Simulation summary

1. I4/mmm Th2N2Te(101)/Fd-3m Ge(111): r2SCAN+rVV10 with HSE06 band edges valence-band edge of the film above that of the substrate -0.301 eV, conduction-band edge of the film above that of the substrate 1.07 eV
2. a-SiO2 with a CuNi overlayer: r2SCAN with HSE06 band edges (remark: a learned potential made the glass; doubtful) Schottky barrier to the valence band 5.05 eV